Simulation summary

Compound; Case; Method; Shortest S-Pt bond length between adsorbate and surface [Å]
H2S adsorbed on Pt(111), with a quarter layer of O in fcc hollows (2×2); coverage 0.94 per nm², intact; RPBE; 2.37